Lu2AsO2 (space group I4/mmm) by HSE06 hybrid DFT -> N(E) within ~0.2 eV of EF 0.118 states/eV per atom
Nb7Ni (space group Im-3m) by r2SCAN+rVV10 -> N(E) within ~0.2 eV of EF 0.935 states/eV per atom